Computed values

Compound	Symmetry	Case	Functional	Cohesive energy [eV per atom]	lab value
Ba4Ga4SnSe12	P-42_1c, tetragonal	-	r²SCAN+rVV10	4.11	-
K2FeGe3Se8	P21	-	r2SCAN	3.39	-
chrysoberyl (beryllium aluminate)	-	on the r2SCAN structure	diffusion Monte Carlo	6.37	-
GdRh2Si2	I4/mmm, tetragonal	-	r2SCAN	6.02	-
layered perovskite distrontium ruthenate	I4/mmm, tetragonal	-	r2SCAN	5.38	-
filled skutterudite LaRu4P12	-	-	r2SCAN	4.88	-
Ba2ZnV2O8	P2_1/c, monoclinic	-	r²SCAN+rVV10	5.86	-
EuIrGe3	I4mm, tetragonal	-	r²SCAN+rVV10	5.09	-
B2 cobalt aluminide	-	-	r2SCAN	4.69	-
Ba6SbB3S12	P2_1/c, monoclinic	-	r²SCAN+rVV10	4.94	-
chalcopyrite copper indium telluride	-	-	r²SCAN+rVV10	3.28	cohesive energy 2.78 eV per atom (heat of atomization)
rock-salt RbBr	Fm-3m	-	r²SCAN+rVV10	3.14	cohesive energy 3.05 eV per atom
rhombohedral boron carbide	-	on the r2SCAN structure	RPA	5.95	cohesive energy 3020 kJ/mol
TiCoSn	F-43m	-	r²SCAN+rVV10	4.76	-
hcp rhenium	P6_3/mmc, hexagonal	-	r2SCAN	7.54	cohesive energy 775 kJ/mol, or 8.03 eV per atom (atomization enthalpy at 0 K)
LiNiPO4 (lithium nickel phosphate)	Pnma, orthorhombic	-	r²SCAN+rVV10	5.28	-
Ca2CuO3 (dicalcium cuprate)	Immm, orthorhombic	-	r2SCAN	5.18	-
Nb2SnC MAX phase	P63/mmc	-	r²SCAN+rVV10	6.70	-
MgBr2 (magnesium bromide)	P-3m1, trigonal	-	r2SCAN	3.17	cohesive energy 3.12 eV per atom (heats of formation)
B19 TiPt	-	-	r2SCAN	6.18	-
hexagonal hafnium diboride	-	-	r2SCAN	7.34	cohesive energy 7.24 eV per atom (hexagonal, atomization energy from thermochemical data at 298 K)
rutile-type ruthenium dioxide	-	-	r²SCAN+rVV10	5.37	cohesive energy 5.02 eV per atom (heats of formation)
double perovskite Sr2InNbO6	P2_1/c, monoclinic	-	r2SCAN	5.85	-
Zr2Ag	I4/mmm, tetragonal	-	r2SCAN	4.84	-
CuFeSe2 (copper iron selenide)	P-42m, tetragonal	-	r2SCAN	3.79	-
pyrochlore ytterbium titanate	-	-	r2SCAN	6.47	-
Na2In2SiS6	Cc, monoclinic	-	r²SCAN+rVV10	3.82	-
CsMnBr3	P63/mmc	-	r²SCAN+rVV10	3.36	-
NiAs-type PtSn	-	-	r2SCAN	5.08	-
RbPb2Br5	I4/mcm	-	r2SCAN	2.95	-
marcasite iron ditelluride	Pnnm, orthorhombic	-	r2SCAN	3.13	cohesive energy 3.02 eV per atom (atomization enthalpy at 298 K, from formation enthalpy)
rock-salt CrN	Fm-3m	-	r²SCAN+rVV10	5.20	cohesive energy 5.15 eV per atom (rock-salt)